First-principles data

| compound | symmetry | case | theory | result |
|---|---|---|---|---|
| (010) monoclinic intermetallic Mn4GaAl5 surface | C2/m, #12 | 7.9 Å film | WC | DOS near E_F (about ±0.2 eV) 0.641 states/eV per atom; spin polarisation of the electronic states near the Fermi level -33.07 %; largest single-site spin moment (m_max) 3.313 μ_B |
| Zr2PtGe | - | (010) film, about 8 Å thick (on the ordered crystal's own axes), with Ag for the outermost Pt | DFT-HSE06 | DOS near E_F (about ±0.2 eV) 0.706 states/eV per atom |
| rhombohedral vanadium molybdenum antimonide (V3Mo3Sb2) | R32, #155 | (10-10) surface plane, 8.1 Å film | r2SCAN+SOC | DOS near E_F (about ±0.2 eV) 0.781 states/eV per atom |
| (100) tetragonal intermetallic SrPtZn surface | P4/nmm, #129 | 4.3 Å film | rev-vdW-DF2 | DOS near E_F (about ±0.2 eV) 0.344 states/eV per atom |